DFT results

* the product complex of the gas-phase ligand exchange TaBr5 + AlCl3 → TaBr4Cl + AlBrCl2, singlet: ωB97X-D3(BJ) distance between the Ta and Br atoms whose bond is broken in the reaction 4.94 Å, Mayer bond order (MBO) of the Ta–Br bond cleaved during the reaction 0.00, distance between the Al and Cl atoms whose bond is broken in the reaction 4.05 Å, Mayer bond order (MBO) of the Al–Cl bond cleaved during the reaction 0.00, Ta-Cl bond distance (bond that forms during the reaction) 2.30 Å, MBO of the Ta–Cl bond that forms in the reaction 1.26
* gas-phase dissociation BMe2(OCH2CF3)⁺ → BMe(OCH2CF3)⁺ + CH3: ωB97M-V//ωB97X-D3(BJ) (remark: not checked against measurements) dissociation energy at 0 K 0.56 eV
* zinc-blende GaAs in F-43m, vacancy of Ga, net spin 2 μB at charge -1 and 1 μB at charge -2: HSE06 hybrid DFT (remark: from an extrapolated curve; such barriers missed their lab check, and real ones can be far lower) classical e⁻ capture barrier (CCD curve crossing, q_initial = -1) 0.52 eV, Marcus electron-capture barrier, q = -1 0.79 eV, classical hole trapping barrier from configuration-coordinate potential energy curves, defect charge -2 before capture 0.33 eV, Marcus barrier for hole capture in charge state -2 0.19 eV
* tBuCOOH adsorbed on diamond(100)-(2×1), with one H on each dimer atom, molecularly adsorbed at 0.99 per nm²: RPBE-D3//r2SCAN+rVV10 (remark: not checked against measurements) E_ads (negative for stable adsorption) -0.39 eV
* carbon-depositing step CCN* → CN* + C* on silicon-terminated Mo3Si(110): optB88-vdW//rev-vdW-DF2 (remark: not checked against measurements) energy of reaction with all species adsorbed separately 1.02 eV
* isolated neutral Na–Cl diatomic system, lowest-lying state found, unrestricted orbitals: scalar-relativistic ωB97M-V (remark: unlike r2SCAN's) 2M_S at R = 0.45 Å 0.00
* an isolated pair of neutral Si and Bi atoms, lowest electronic state found, relative to the separate atoms: scalar-relativistic ωB97M-V (remark: not checked against measurements) pair potential V(r) at r = 0.6 Å 981.5 eV, pair potential V(r) at r = 0.7 Å 595.1 eV, pair potential V(r) at r = 0.8 Å 365.8 eV, pair potential V(r) at r = 0.9 Å 227.7 eV
* methylated amorphous SiO2 with 2.8 × 10¹⁴ Si-CH3/cm² and 1.4 × 10¹⁴ OH/cm² (SiOCH model), reaction O-H* + Ru(tmm)(CO)3 → O-Ru(CO)3(tmm·H)* (Ru(tmm)(CO)3 = tricarbonyl(trimethylenemethane)ruthenium) at a full inhibitor layer of 1,3-dimethylimidazol-2-ylidene (bound by IMe + H* → C5H9N2*; 0.7 per nm²), supercell area 1.45 nm², p_gas = 10 Pa: transition-state theory on optB88-vdW//r2SCAN+rVV10 (remark: not checked against measurements; from a constrained structure, not a true saddle; one patch of a glass that a learned potential made; the product can fall back, so it assumes a further step that takes 1 s; the slab may have a lower form; the true top may be higher; with estimated vibrations) log10(net TOF / s⁻¹) at 150 °C, without competing reactions -7.3, log10(net TOF / s⁻¹) at 250 °C, without competing reactions -8.6, log10(net TOF / s⁻¹) at 350 °C, without competing reactions -9.4